Computed values

| crystal | system | functional | remark | result |
|---|---|---|---|---|
| bare TiN(100) surface | F atom (bonded to Hf, and to Ti of the surface; one of 4 alike) of intact adsorbed HfF4, surface concentration Γ = 0.86 nm⁻² | RPBE ΔSCF on r2SCAN+rVV10 geometries | not checked against measurements | F 1s BE shift (after adding the work function of the surface without adsorbates, reference: F attached to Hf in HfF4 vapor) -4.10 eV |
| Mo(110) surface with a 1/2 ML (2×1) oxygen overlayer in threefold sites | F atom (in F5W; bonded to W; one of 3 alike) of the adsorbed product of the step WF6 → WF5* + F*, surface concentration Γ = 0.89 nm⁻² | r2SCAN ΔSCF on r2SCAN+rVV10 geometries | not checked against measurements; the product may have lower forms | F 1s BE shift (after adding the work function of the surface without adsorbates, reference: F attached to W in WF6 vapor) -4.23 eV; F 1s binding-energy shift excluding final-state relaxation, relative to F bound to W in gaseous WF6 and aligned to the vacuum level by adding the adsorbate-free work function -1.62 eV; final-state effect on the F 1s core-electron binding energy shift from F bonded to W in gaseous WF6, with energy scales aligned by adding the adsorbate-free surface's work function -2.61 eV |